Q: What does DFT-PBEsol give for AsBa4Cl5 in No. 71?
A: The formation energy per atom is -2.3 eV per atom.

Task: estimate the r²SCAN+D3(BJ) result for a sheet of SnGeBi4Se8 (+1% biaxial strain in its plane) (remark: doubtful).
Answer: electron affinity 5.8 eV

Q: What does DFT-PBEsol give for Cl6Cs2LiSb in No. 225?
A: The V/N is 28 Å^3/atom.

Q: What does rev-vdW-DF2 give for tin(IV) oxide in No. 122?
A: The theoretical band-gap energy is 2.2 eV.
When SnO2 (P42/mnm) is measured, the band gap is 3.5 eV (approximate).

Q: What does HSEsol give for Cr6PSn in No. 200?
A: The DOS near E_F (about ±0.2 eV) is 0.531 states/eV per atom.

Task: estimate the MACE-MPA-0 (machine-learned potential) result for GaAl3N2P2 in P3m1.
Answer: bulk modulus B 99 GPa

Q: What does DFT (LDA) give for NbSi in No. 216 (remark: doubtful: it includes the strain energy of another functional's geometry)?
A: The formation energy per atom is 1.0 eV per atom.

Task: estimate the optB86b-vdW result for C8H6N2O2S4 in No. 2 (at 0.5 GPa).
Answer: m_e* 0.97 m_e

Task: estimate the DFT (r2SCAN) result for HgGeBi2 in I-42d (+1.6% uniaxial strain along [110], other dimensions held).
Answer: nearest-neighbor distance averaged over all atoms 2.814 angstrom, shortest Ge–neighbor distance in the first coordination shell 2.781 angstrom and maximum first-shell Ge–neighbour separation r_max 2.787 angstrom

Q: What does PBE0@PBE give for CdHgMgTe3 in No. 156?
A: The theoretical minimum direct band gap is 1.648 eV.

Task: estimate the r²SCAN+rVV10 result for Zr5Se6Te4 in P-3m1 (+1% biaxial strain in the (0001) plane).
Answer: out-of-plane strain normal to (0001) -0.606 %

Task: estimate the hybrid DFT (HSE06) result for Ag3Co2Sc3 in No. 189.
Answer: formation energy per atom -0.1 eV per atom

Q: What does PBEsol+SOC give for CoMn4Ta5 in No. 123?
A: The DOS near E_F (about ±0.2 eV) is 0.436 states/eV per atom, the maximum local spin moment is 1.205 μ_B and the maximum absolute site-resolved orbital moment m_orb is 0.094 μ_B.

Q: What does LDA+U give for C14H26PdO6 in No. 2?
A: The theoretical minimum direct band gap is 2.441 eV.

Task: estimate the DFT (r2SCAN) result for BaGa2GeO6 in No. 148.
Answer: m_e* 0.38 m_e

Task: estimate the TASK result for CoRh in P-3m1.
Answer: DOS near E_F (about ±0.2 eV) 0.954 states/eV per atom, Fermi-surface average of v_F 3.830 10⁵ m/s, spin polarisation near the Fermi level -41.56 % and maximum local spin moment 2.060 μ_B

Q: What does PET-OMat-S (machine-learned potential) give for V4GaC2As in P-6m2 (remark: without LO-TO splitting)?
A: The maximum zone-center phonon frequency (no LO-TO splitting) is 658 cm⁻¹.

Q: What does LAK give for Au2BiK4P in No. 38 (+1% uniaxial strain along [100])?
A: The m_e* is 0.43 m_e.

Task: estimate the DFT-PBEsol result for GaMn2Nb in No. 225 (spins alternating (110) planes).
Answer: DOS near E_F (about ±0.4 eV) 0.877 states/eV per atom, maximum local spin moment 1.269 μ_B and energy relative to the FM-initialized state 40.47 meV per Mn atom

Q: What does vdW-DF-C09 give for Al4HfIr5 in No. 123?
A: The DOS near E_F (about ±0.2 eV) is 0.223 states/eV per atom.

Q: What does HSE12s give for Rh5Pt in P-62m?
A: The DOS near E_F (about ±0.2 eV) is 1.266 states/eV per atom.

Task: estimate the hybrid DFT (HSE06) result for Cd4MnPd5 in P4/mmm (remark: not the ground state).
Answer: formation energy per atom -0.6 eV per atom

Task: estimate the hybrid DFT (HSE06) result for BiO6Pb2Sc in No. 148.
Answer: V/N 14 Å^3/atom

Task: estimate the revTPSS result for IrC6N6H3 in No. 162 (remark: doubtful).
Answer: m_e* 1.21 m_e